Relaxed structures from a DFT study of Mg on Hf's site next to interstitial H in HfO2 (Pca21)

They can include metastable forms, forms that only their symmetry keeps from distorting, and reference structures, such as a clean host or a free molecule. Many lattices were held, and may come from another functional. Learned potentials proposed many of the starting structures, and made any amorphous part.

A supercell with the defect (1 H, 31 Hf, 1 Mg and 64 O atoms, charge -1), relaxed in r2SCAN:
97
Lattice="10.4922 0 0 0 5.0301 10.1176 5.2461 -10.0602 0" pbc="T T T"
Hf 5.411 -8.885 0.008
Hf 5.424 -3.847 0.019
Hf 2.798 -1.169 0.002
Hf 8.036 -1.158 0.017
O 9.264 -4.81 1.241
O 4.022 0.213 1.247
O 6.648 -5.225 1.283
O 11.888 -5.217 1.25
O 4.022 -4.835 1.267
O 1.4 -0.201 1.265
O 6.632 -0.175 1.255
O 9.269 0.193 1.266
O 5.942 -7.9 1.829
O 11.185 -7.875 1.794
O 13.81 -7.193 1.826
O 11.179 -2.87 1.817
O 3.317 -2.167 1.813
O 8.553 -2.152 1.843
O 8.571 -7.176 1.853
O 5.933 -2.871 1.857
Hf 10.324 -6.163 2.446
Hf 5.067 -6.205 2.528
Hf 12.941 -3.844 2.534
Hf 10.311 -1.162 2.53
Hf 2.465 1.152 2.529
Hf 7.684 -3.848 2.55
Hf 5.078 -1.13 2.56
Hf 7.647 1.182 2.588
O 3.787 0.122 3.738
O 6.451 -5.23 3.808
O 11.673 -5.235 3.787
O 9.079 -4.883 3.781
O 3.827 -4.843 3.794
O 6.519 -0.261 3.78
O 1.201 -0.184 3.792
O 9.103 0.214 3.797
O 12.412 -2.87 4.348
O 9.781 -2.163 4.343
O 12.418 -7.869 4.352
O 9.863 -7.225 4.403
O 15.075 -7.186 4.358
O 7.19 -2.907 4.395
O 4.551 -2.178 4.36
O 1.977 2.156 4.366
H 10.668 -6.842 4.786
Hf 8 -6.186 5.088
Hf 13.307 -6.23 5.062
Hf 5.408 -3.854 5.073
Hf 10.657 -3.841 5.059
Hf 2.812 -1.148 5.057
Hf 8.01 -1.144 5.053
Hf 10.664 1.161 5.06
Mg 5.468 1.038 5.167
O 6.645 -5.229 6.335
O 11.892 -5.24 6.304
O 9.272 -4.843 6.306
O 14.527 -4.843 6.333
O 11.872 -0.21 6.314
O 3.99 0.179 6.321
O 9.263 0.195 6.312
O 6.653 -0.242 6.364
O 5.936 -2.88 6.903
O 11.185 -2.879 6.885
O 3.328 -2.182 6.881
O 8.577 -2.169 6.895
O 0.707 2.156 6.881
O 3.303 2.892 6.908
O 8.586 2.861 6.886
O 5.953 2.172 6.978
Hf 10.322 -6.221 7.605
Hf 15.569 -6.209 7.6
Hf 12.946 -3.869 7.577
Hf 7.696 -3.848 7.595
Hf 10.312 -1.164 7.585
Hf 5.071 -1.141 7.564
Hf 2.479 1.15 7.558
Hf 7.655 1.174 7.578
O 11.723 -5.231 8.848
O 11.728 -0.196 8.839
O 9.095 0.2 8.841
O 6.467 -5.22 8.859
O 9.092 -4.822 8.85
O 14.335 -4.831 8.855
O 6.466 -0.197 8.879
O 3.855 0.204 8.86
O 7.18 -2.869 9.428
O 12.42 -2.867 9.394
O 4.553 -2.156 9.419
O 9.797 -2.142 9.429
O 1.933 2.163 9.406
O 4.557 2.886 9.442
O 9.799 2.883 9.422
O 7.192 2.15 9.462
Hf 10.669 -3.859 10.105
Hf 8.033 -1.156 10.114
Hf 13.302 -1.181 10.115
Hf 10.677 1.183 10.089

A supercell with the defect (1 H, 31 Hf, 1 Mg and 64 O atoms, charge -1), relaxed in HSE06:
97
Lattice="10.4922 0 0 0 5.0301 10.1176 5.2461 -10.0602 0" pbc="T T T"
Hf 5.411 -8.883 0.015
Hf 8.032 -6.189 0.004
Hf 13.302 -6.216 0.005
Hf 5.423 -3.843 0.029
Hf 2.798 -1.174 0.009
Hf 8.036 -1.161 0.025
O 9.277 -4.821 1.241
O 6.661 -5.215 1.289
O 11.899 -5.209 1.255
O 4.034 -4.847 1.27
O 1.412 -0.191 1.268
O 6.644 -0.164 1.26
O 4.035 0.201 1.251
O 9.284 0.179 1.267
O 5.949 -7.889 1.816
O 11.193 -7.863 1.782
O 8.581 -7.186 1.841
O 13.82 -7.204 1.814
O 5.94 -2.861 1.847
O 11.187 -2.86 1.804
O 3.325 -2.181 1.8
O 8.56 -2.162 1.832
Hf 10.324 -6.163 2.45
Hf 5.068 -6.208 2.535
Hf 12.94 -3.84 2.541
Hf 10.311 -1.167 2.537
Hf 2.462 1.155 2.534
Hf 7.682 -3.844 2.559
Hf 5.078 -1.134 2.571
Hf 7.646 1.188 2.597
O 3.764 0.101 3.733
O 6.438 -5.219 3.814
O 11.657 -5.22 3.789
O 3.814 -4.852 3.797
O 9.063 -4.892 3.781
O 1.184 -0.171 3.795
O 6.507 -0.248 3.788
O 9.088 0.204 3.8
O 12.417 -7.848 4.335
O 15.07 -7.195 4.348
O 12.402 -2.858 4.334
O 9.771 -2.174 4.332
O 7.218 -7.893 4.353
O 9.861 -7.225 4.394
O 7.18 -2.894 4.383
O 4.543 -2.189 4.351
H 10.664 -6.847 4.775
Hf 8 -6.188 5.096
Hf 13.311 -6.231 5.072
Hf 5.409 -3.849 5.082
Hf 10.656 -3.837 5.067
Hf 2.81 -1.154 5.066
Hf 8.008 -1.145 5.06
Hf 10.662 1.164 5.067
Mg 5.474 1.042 5.184
O 6.66 -5.218 6.34
O 11.908 -5.226 6.307
O 9.286 -4.855 6.308
O 14.542 -4.854 6.338
O 11.882 -0.199 6.317
O 3.996 0.165 6.327
O 9.274 0.184 6.315
O 6.666 -0.236 6.377
O 5.946 -2.871 6.893
O 11.194 -2.868 6.873
O 3.338 -2.195 6.87
O 8.586 -2.181 6.882
O 0.717 2.167 6.869
O 3.313 2.88 6.897
O 8.597 2.85 6.874
O 5.967 2.185 6.97
Hf 10.323 -6.226 7.611
Hf 15.571 -6.213 7.607
Hf 12.947 -3.865 7.586
Hf 7.697 -3.843 7.604
Hf 10.311 -1.168 7.591
Hf 5.072 -1.144 7.572
Hf 2.48 1.152 7.564
Hf 7.655 1.18 7.589
O 11.715 -0.186 8.842
O 9.083 0.188 8.844
O 6.455 -5.21 8.863
O 11.711 -5.221 8.852
O 9.08 -4.833 8.854
O 14.323 -4.843 8.859
O 6.454 -0.187 8.887
O 3.842 0.192 8.864
O 7.172 -2.858 9.416
O 12.411 -2.857 9.384
O 4.543 -2.167 9.408
O 9.788 -2.154 9.416
O 1.925 2.173 9.394
O 4.549 2.874 9.43
O 9.79 2.871 9.409
O 7.183 2.16 9.454
Hf 10.668 -3.857 10.113
Hf 10.678 1.187 10.095

A supercell with the defect (1 H, 31 Hf, 1 Mg and 64 O atoms, charge -1), relaxed in PBEsol:
97
Lattice="10.4922 0 0 0 5.0301 10.1176 5.2461 -10.0602 0" pbc="T T T"
Hf 5.412 -8.887 0.006
Hf 5.424 -3.848 0.017
Hf 2.799 -1.168 0
Hf 8.037 -1.158 0.015
O 9.26 -4.806 1.244
O 6.646 -5.227 1.288
O 11.886 -5.217 1.254
O 4.02 -4.832 1.271
O 1.397 -0.203 1.27
O 6.629 -0.175 1.258
O 4.021 0.214 1.252
O 9.266 0.196 1.272
O 5.941 -7.902 1.828
O 11.186 -7.875 1.789
O 13.811 -7.191 1.824
O 11.178 -2.871 1.815
O 3.317 -2.165 1.812
O 8.553 -2.149 1.842
O 8.57 -7.174 1.851
O 5.932 -2.872 1.855
Hf 10.321 -6.161 2.442
Hf 5.067 -6.203 2.526
Hf 7.682 -3.848 2.548
Hf 12.94 -3.845 2.531
Hf 10.31 -1.161 2.528
Hf 2.463 1.151 2.527
Hf 5.076 -1.13 2.558
Hf 7.646 1.181 2.583
O 3.786 0.122 3.743
O 6.453 -5.232 3.812
O 11.674 -5.237 3.791
O 9.082 -4.877 3.784
O 3.829 -4.84 3.799
O 6.523 -0.264 3.781
O 1.203 -0.186 3.797
O 9.104 0.218 3.802
O 12.414 -7.865 4.346
O 12.411 -2.873 4.346
O 9.781 -2.16 4.341
O 9.865 -7.215 4.398
O 15.075 -7.184 4.356
O 7.19 -2.908 4.394
O 4.55 -2.176 4.358
O 1.979 2.154 4.365
H 10.7 -6.836 4.76
Hf 8.004 -6.184 5.086
Hf 13.31 -6.229 5.061
Hf 5.41 -3.855 5.071
Hf 10.656 -3.843 5.055
Hf 2.81 -1.151 5.056
Hf 8.013 -1.143 5.051
Hf 10.665 1.161 5.059
Mg 5.463 1.039 5.164
O 6.644 -5.231 6.34
O 11.89 -5.242 6.308
O 9.269 -4.84 6.311
O 14.526 -4.842 6.338
O 11.87 -0.212 6.319
O 3.985 0.178 6.328
O 9.262 0.197 6.317
O 6.653 -0.247 6.371
O 5.936 -2.883 6.902
O 11.185 -2.881 6.882
O 3.329 -2.183 6.878
O 8.577 -2.168 6.893
O 0.707 2.154 6.88
O 3.303 2.892 6.905
O 8.587 2.861 6.883
O 5.954 2.171 6.984
Hf 10.319 -6.219 7.603
Hf 15.568 -6.208 7.598
Hf 12.944 -3.871 7.575
Hf 7.694 -3.849 7.593
Hf 10.31 -1.165 7.583
Hf 5.069 -1.143 7.564
Hf 2.477 1.148 7.557
Hf 7.655 1.172 7.579
O 11.729 -0.198 8.844
O 9.096 0.201 8.845
O 6.468 -5.222 8.864
O 11.724 -5.234 8.853
O 9.092 -4.82 8.856
O 14.336 -4.83 8.86
O 6.467 -0.2 8.884
O 3.855 0.205 8.866
O 7.179 -2.871 9.426
O 12.419 -2.869 9.391
O 4.552 -2.155 9.417
O 9.796 -2.14 9.427
O 1.933 2.161 9.404
O 4.556 2.888 9.441
O 9.798 2.885 9.42
O 7.193 2.146 9.463
Hf 10.669 -3.86 10.102
Hf 8.033 -1.155 10.113
Hf 13.302 -1.181 10.114
Hf 10.678 1.182 10.087

A supercell with the defect (1 H, 31 Hf, 1 Mg and 64 O atoms, charge -1), relaxed in RPBE:
97
Lattice="10.4922 0 0 0 5.0301 10.1176 5.2461 -10.0602 0" pbc="T T T"
Hf 5.427 -3.85 0.005
Hf 8.038 -1.156 0.005
O 11.874 -5.229 1.241
O 9.247 -4.793 1.236
O 6.615 -0.19 1.246
O 4.006 0.23 1.241
O 6.632 -5.241 1.273
O 4.006 -4.816 1.259
O 1.383 -0.216 1.259
O 9.248 0.214 1.262
O 11.17 -7.894 1.81
O 13.792 -7.172 1.846
O 11.163 -2.889 1.838
O 3.3 -2.144 1.837
O 5.928 -7.92 1.851
O 8.554 -7.157 1.873
O 5.919 -2.89 1.874
O 8.538 -2.132 1.86
Hf 10.322 -6.163 2.437
Hf 5.066 -6.202 2.516
Hf 7.685 -3.852 2.539
Hf 12.942 -3.846 2.525
Hf 10.311 -1.158 2.519
Hf 5.078 -1.127 2.546
Hf 2.469 1.149 2.522
Hf 7.647 1.177 2.578
O 3.824 0.157 3.745
O 11.693 -5.256 3.78
O 6.469 -5.247 3.798
O 9.101 -4.869 3.777
O 3.845 -4.829 3.788
O 6.535 -0.279 3.768
O 1.226 -0.203 3.785
O 9.122 0.23 3.79
O 9.872 -7.219 4.419
O 15.088 -7.169 4.377
O 7.209 -2.929 4.416
O 12.43 -2.891 4.371
O 4.567 -2.158 4.376
O 9.798 -2.144 4.361
O 1.991 2.136 4.388
O 7.176 2.161 4.376
H 10.678 -6.818 4.796
Hf 13.304 -6.235 5.048
Hf 10.658 -3.845 5.047
Hf 2.818 -1.141 5.044
Hf 8.013 -1.143 5.043
Hf 8.001 -6.183 5.077
Hf 5.408 -3.859 5.06
Mg 5.455 1.033 5.137
Hf 10.667 1.157 5.05
O 11.87 -5.262 6.297
O 6.625 -5.246 6.326
O 9.253 -4.826 6.301
O 14.507 -4.829 6.324
O 6.633 -0.254 6.345
O 11.857 -0.228 6.307
O 3.978 0.199 6.312
O 9.246 0.211 6.305
O 5.918 -2.899 6.92
O 11.166 -2.901 6.904
O 3.311 -2.161 6.898
O 8.559 -2.148 6.917
O 0.688 2.135 6.903
O 3.284 2.912 6.928
O 8.566 2.88 6.905
O 5.927 2.147 6.998
Hf 2.478 1.148 7.548
Hf 10.321 -6.219 7.596
Hf 15.565 -6.206 7.589
Hf 7.694 -3.853 7.582
Hf 12.944 -3.872 7.563
Hf 10.312 -1.161 7.575
Hf 5.07 -1.138 7.551
Hf 7.652 1.168 7.562
O 11.741 -5.247 8.84
O 9.108 -4.805 8.844
O 14.351 -4.814 8.848
O 11.746 -0.212 8.832
O 9.111 0.219 8.833
O 6.483 -5.235 8.851
O 6.483 -0.215 8.866
O 3.872 0.221 8.853
O 7.197 -2.889 9.447
O 12.436 -2.884 9.409
O 4.57 -2.135 9.439
O 1.951 2.144 9.427
O 9.816 2.904 9.442
O 9.815 -2.12 9.45
O 7.21 2.13 9.478
O 4.575 2.908 9.466
Hf 5.413 -3.857 10.116
Hf 10.671 -3.861 10.092
Hf 8.035 -1.153 10.103
Hf 13.302 -1.176 10.104
Hf 10.677 1.18 10.08
Hf 2.797 3.866 10.109
